Crystal, Space group, Theory, Remark, Result
triclinic Sm2As4O9, "P-1, No. 2", r2SCAN, -, average QTAIM atomic volume of Sm 15.0 Å3; average QTAIM atomic volume of As 18.6 Å3; average QTAIM atomic volume of O 14.1 Å3
rhombohedral Bi2ZrBa, "R-3m, No. 166", r2SCAN+rVV10, -, unscreened free-carrier plasma energy ħω_p 2.24 eV; minimum unscreened ħω_p over polarizations 1.94 eV; position of the lowest plasmon resonance 11.63 eV; αs (opaque sample) 56 %; light transmittance τv of a 10 nm layer 38 %; bandwidth of hyperbolic dispersion 0.00 eV
monoclinic Pt2CoRb2S4, "C2/m, No. 12", r2SCAN+rVV10, -, splitting between the top valence band and the next same-spin band 0.36 eV
tetragonal CrK2I4, "I4/mmm, No. 139", r2SCAN+U+rVV10, -, electronic density of states N(EF) with SO coupling 0.11 per eV per atom
orthorhombic CuLaSrTe3, "Cmcm, No. 63", r2SCAN+rVV10, elastically unstable, D_calc 5.90 g/cc
monoclinic Rb2(NH3)2C2, "C2/m, No. 12", r2SCAN, -, linear pressure coefficient of Eg 79.0 meV/GPa; calculated ∂Eg/∂(ln V) -1.30 eV; calculated direct-gap volume deformation potential aV -1.27 eV; bulk modulus 16.4 GPa
monoclinic GaNaRb2I4, "P2/m, No. 10", r2SCAN+rVV10, -, formation energy from the elements -1.27 eV per atom
tetragonal InTi2HfC, "P4/mmm, No. 123", r2SCAN, -, absolute value of eQV_zz/h at the titanium nucleus 68.6 MHz; highest ν_NQR(Ti) 14.7 MHz; Vzz(In) 3.46 ×10²¹ V/m²; (Vxx − Vyy)/Vzz at the In site 0.03; absolute value of eQV_zz/h at the indium nucleus 64.6 MHz; highest ν_NQR(In) 10.8 MHz